Computed values

formula; method; result
Be2Fe on ZnO(000-1); r²SCAN; interface energy -2.39 J/m²
ZrZn on ZnO(000-1); r²SCAN; interface energy -2.11 J/m²
Si(110) covered by NiP3; r²SCAN; interface energy 0.49 J/m²
Si(001) covered by Sr5Si3, with segregated Sn; r²SCAN; interface energy 0.04 J/m²
LaH2 on AlGaN2(000-1); r²SCAN; interface energy 0.40 J/m²
Ir on CdS(000-1); r²SCAN; interface energy 1.49 J/m²
PdAs2 on ZnSe(001); r²SCAN; interface energy 1.14 J/m²
Ru2Si on AlAs(110); r²SCAN; interface energy 0.73 J/m²
InGaAs2(001) covered by ErSi; r²SCAN; interface energy -0.11 J/m²
Na on AlGaN2(0001); r²SCAN; interface energy 1.10 J/m²
Nb3Au2 on InP(001); r²SCAN; interface energy -0.19 J/m²
InAlAs2(001) covered by Zr; r²SCAN; interface energy -1.14 J/m²
Cu/Fe; r²SCAN; "interface energy 0.772 J/m²; work of separation 3.32 J/m²"
3C-SiC(001) covered by Sb; r²SCAN; interface energy 1.68 J/m²
CuAl on Si(110); r²SCAN; interface energy 1.22 J/m²
AlGaN2(0001) covered by WGe2; r²SCAN; interface energy 1.86 J/m²